| Compound | Case | Functional | Remark | Result |
|---|---|---|---|---|
| bare Cu(111) | reaction Ru(tmm)(CO)3 → Ru(tmm)(CO)2* + CO* (Ru(tmm)(CO)3 = tricarbonyl(trimethylenemethane)ruthenium) at a full inhibitor layer of pivalic acid (bound by tBuCOOH → C5H9O2* + ½ H2; 3.4 per nm²), less one molecule per cell,, 1.48 nm² cell | rev-vdW-DF2//r²SCAN+rVV10 | not checked against measurements; an unconfirmed saddle; the inhibitors move aside, over an unknown barrier | shift of the transition-state energy by the inhibitor (inhibited less uninhibited surface, each at its best site) 0.15 eV |
| model native oxide of W (amorphous WO₃, 4.1 OH per nm²) bearing O-MoCl₄* from O-H* + MoCl₅ → O-MoCl₄* + HCl | H2 adsorbed, 1.46 nm² cell | HSE06-D3(BJ)//r²SCAN+rVV10 | not checked against measurements; one patch of a glass that a learned potential made; the precursor's own reaction is doubtful | molecular adsorption energy (negative if bound) -0.05 eV |